Computed values

crystal & symmetry & case & functional & remark & result \\
\hline
VTe2H & R3m, no. 160 & - & HSE06+D3 & - & electron effective mass m* 0.58 m₀ \\
NaSc7C6 & P1, no. 1 & close dopant pair & HSE06 & - & calculated width of the largest electronic gap close to E_F 0.775 eV; calculated electronic gap between occupied and empty levels 0.000 eV \\
FeCo6Ni2 & Immm, no. 71 & - & SevenNet-l3i5 (machine-learned potential) & - & Hill shear modulus 82.95 GPa; isotropic Young's modulus in the Voigt–Reuss–Hill (VRH) scheme 207.1 GPa; Poisson's ratio (Voigt–Reuss–Hill average) 0.248; longitudinal sound velocity v_l (polycrystalline) 5.266 km/s; polycrystalline shear wave velocity 3.048 km/s; Debye temperature from elastic constants 454.4 K \\
MgAu2Ga & P63/mmc & In substituting for Ga, 1 in 8 & vdW-DF2 & - & DOS near E_F (about ±0.4 eV) 0.228 states/eV per atom \\
MnCuIn2 & P4/mmm, no. 123 & - & PBEsol+DMFT & - & largest long-lived d-shell local moment in the paramagnetic state 2.970 Bohr magnetons; largest unscreened (instantaneous) d-shell local moment 3.225 Bohr magnetons \\
GaAl3BAs5 & R3m, no. 160 & - & PET-OMAD-S+D3(BJ) (machine-learned potential) & - & volume per atom 20.4 Å3/atom \\
BiSb3Te3 & C2/m, no. 12 & sulfur-for-tellurium substitution (next to 3 Sb), 1/18 substitution & r2SCAN+D3(BJ) & - & energy of substitution -0.05 eV \\
ordered Sc2S0.5Se2.5 & C2/m, no. 12 & - & HSE06 & doubtful: the average over energy may be far from the value at the Fermi level itself, and can even change the other way & DOS near E_F (about ±0.4 eV) 0.027 states/eV per atom \\
Li2PtAl & F-43m & - & HSE06 & doubtful & DOS near E_F (about ±0.4 eV) 0.312 states/eV per atom \\
Na3LaCl6 & R-3 & (11-20) surface, 14.0 Å film & r²SCAN & - & calculated smallest valence-to-conduction band gap at the same k-point 4.219 eV \\
Mg2OS & I-42d, no. 122 & - & HSE06 & - & E_f -2.06 eV/atom \\
Y3Pd2Zn & P-3m1, no. 164 & neutral vacancy on the yttrium sublattice (next to 7 Pd, 6 Y and 1 Zn), 36-atom cell, chemical potentials of the pure elements & r²SCAN & - & E_form 1.11 eV \\
Sr4RhAg & C2/c, no. 15 & - & PBEsol & - & E_f -0.19 eV/atom \\
(100) PtAl3 surface & Pnma, no. 62 & 10.2 Å thin film & r2SCAN+rVV10 & doubtful & DOS near E_F (about ±0.2 eV) 0.318 states/eV per atom \\
SrAl4O7 & C2/c, no. 15 & phosphorus-for-aluminum substitution (site 2 of 2), 1/16 substitution & r2SCAN+D3(BJ) & - & energy of substitution 5.21 eV \\
Zr3Fe2Ir & P4/mmm, no. 123 & - & PET-OMat-S (machine-learned potential) & - & second-order elastic constant C44 47.78 GPa; Poisson's ratio (Voigt–Reuss–Hill average) 0.348; longitudinal sound velocity v_l (polycrystalline) 4.845 km/s; polycrystalline shear wave velocity 2.338 km/s; Debye temperature from elastic constants 306.0 K \\
Y2Sc3In2N7 & R3m, no. 160 & - & optB88-vdW & - & calculated width of the largest electronic gap close to E_F 0.722 eV; calculated electronic gap between occupied and empty levels 0.722 eV \\
(11-20) NbRuGe surface & P-6m2, no. 187 & 4.2 Å thin film & PBEsol & doubtful & DOS near E_F (about ±0.2 eV) 0.915 states/eV per atom \\
Pt2Cu3Al4 & P2/m & neutral B interstitial, 36-atom cell & LDA & - & DOS near E_F (about ±0.4 eV) 0.350 states/eV per atom \\
(010) Mg2CdS3 surface & Fdd2, no. 43 & 18.1 Å thin film & PBEsol & - & conduction band minimum below the vacuum level 3.88 eV \\
ordered Sn0.75Ge0.25SSe & P222, no. 16 & - & rVV10 & - & E_f -0.27 eV/atom \\
(010) KRuPb2O6 surface & P2_1/c, no. 14 & 9.4 Å thin film & HSE06 & doubtful & spin polarization ratio near the Fermi energy 68.70 % \\
InTe & - & neutral vacancy on the tellurium sublattice in a sheet, 36-atom cell, In-rich growth conditions & PBEsol & - & E_form 1.54 eV \\
SrPuO4 & R-3m, no. 166 & sulfur-for-oxygen substitution (4-fold site), 1/16 substitution & PBEsol & - & energy of substitution 4.49 eV \\